Compound & Symmetry & Case & Method & Remark & Result \\
\hline
anatase (TiO$_{2}$) & - & O vacancy & DD-RSH-CAM & further charges may be stable & transition level above valence band (+2/0) 4.47 eV; transition level below conduction band (+2/0) 0.17 eV \\
monoclinic Ga1 In1 O4 Zn1 & P2/m, #10 & Al replacing Zn complexed with an O vacancy, compositionally ordered alloy & PBE0 & - & transition level above valence band (+3/+1) 2.70 eV \\